PBE0-D3(BJ)//ωB97X-D3(BJ) gives the gas-phase protolysis Cu(iPr-amd) + N2H4 → Cu(NH2NH) + HiPr-amd (HiPr-amd: N,N'-diisopropylacetamidine, iPr-amd: N,N'-diisopropylacetamidinate) (remark: the same calculation in ωB97M-V missed its lab check on transition metals' reaction enthalpies) a heat of reaction ΔH at 298 K of 68.2 kJ mol⁻¹.

r2SCAN-D4//PBE0-D3(BJ) predicts that the gas-phase reaction GeH3Ph → GeH2 + C6H6 (remark: not checked against measurements) has a heat of reaction at 298 K (ΔH, negative if exothermic) of 148.0 kJ mol⁻¹.

CCSD(T)//ωB97X-D3(BJ) predicts that the reaction of Al(CH<sub>3</sub>)<sub>3</sub> with HI to form Al(CH<sub>3</sub>)<sub>2</sub>I and CH<sub>4</sub> in the gas phase has a heat of reaction ΔH at 298 K of -163.4 kJ mol⁻¹.

PBE0-D3(BJ) predicts that the gas-phase reaction NbH3Cp2 → NbH3Cp + Cp (remark: not checked against measurements) has a ΔH<sub>rxn</sub> at 298 K of 464.0 kJ mol⁻¹ and an entropy change of the reaction at 298 K and 1 bar of 237 J/(mol K).

PW6B95-D3(BJ)//ωB97X-D3(BJ) gives the gas-phase oxidative addition Co(CO)2(NO) + H2O → CoH(OH)(CO)2(NO) (remark: the same calculation in ωB97M-V missed its lab check on transition metals' reaction enthalpies; spin-contaminated) a heat of reaction ΔH at 298 K of 96.6 kJ mol⁻¹.

r2SCAN-D4//ωB97X-D3(BJ) predicts that the gas-phase protolysis Al(N(CH3)2)3 + HI → Al(N(CH3)2)2I + HN(CH3)2 has a heat of reaction ΔH at 298 K of -68.1 kJ mol⁻¹.

r2SCAN-D4//PBE0-D3(BJ) predicts that the gas-phase reaction ZrCp2Cl2 + HF → ZrCp2FCl + HCl (remark: not checked against measurements) has a heat of reaction at 298 K (ΔH, negative if exothermic) of -14.7 kJ mol⁻¹.

PW6B95-D3(BJ)//ωB97X-D3(BJ) predicts that the gas-phase ligand-exchange reaction TaCl<sub>5</sub> + Si<sub>2</sub>H<sub>6</sub> → TaHCl<sub>4</sub> + SiH<sub>3</sub>SiH<sub>2</sub>Cl (remark: not checked against measurements) has a heat of reaction ΔH at 298 K of 38.3 kJ mol⁻¹.

ωB97M-V//ωB97X-D3(BJ) predicts that the gas-phase insertion TaI5 + SiH2 → Ta(SiH2I)I4 (remark: this method missed its lab check on transition metals' reaction enthalpies; the bond is only partly broken in the product) has a heat of reaction ΔH at 298 K of -227.9 kJ mol⁻¹, a free enthalpy of reaction Δ<sub>r</sub>G at 100 °C and 1 bar of -167.5 kJ mol⁻¹, a free enthalpy of reaction Δ<sub>r</sub>G at 200 °C and 1 bar of -151.0 kJ mol⁻¹, a free enthalpy of reaction Δ<sub>r</sub>G at 300 °C and 1 bar of -134.6 kJ mol⁻¹ and a free enthalpy of reaction Δ<sub>r</sub>G at 400 °C and 1 bar of -118.4 kJ mol⁻¹.

CCSD(T)//PBE0-D3(BJ) gives the gas-phase reaction Al(OEt)3 + NH3 → Al(NH2)(OEt)2 + EtOH (remark: not checked against measurements) a heat of reaction at 298 K (ΔH, negative if exothermic) of 45.5 kJ mol⁻¹.

ωB97M-V//ωB97X-D3(BJ) predicts that the gas-phase ligand exchange Ti(N(CH3)2)4 + AlCl3 → Ti(N(CH3)2)3Cl + Al(N(CH3)2)Cl2 (remark: not checked against measurements) has a heat of reaction ΔH at 298 K of -56.8 kJ mol⁻¹, a free enthalpy of reaction Δ<sub>r</sub>G at 100 °C and 1 bar of -57.6 kJ mol⁻¹, a free enthalpy of reaction Δ<sub>r</sub>G at 200 °C and 1 bar of -58.3 kJ mol⁻¹, a free enthalpy of reaction Δ<sub>r</sub>G at 300 °C and 1 bar of -59.1 kJ mol⁻¹ and a free enthalpy of reaction Δ<sub>r</sub>G at 400 °C and 1 bar of -59.9 kJ mol⁻¹.

CCSD(T)//PBE0-D3(BJ) predicts that the gas-phase reaction SiCl3CH3 → SiCl2CH2 + HCl has a ΔH<sub>rxn</sub> at 298 K of 338.2 kJ mol⁻¹.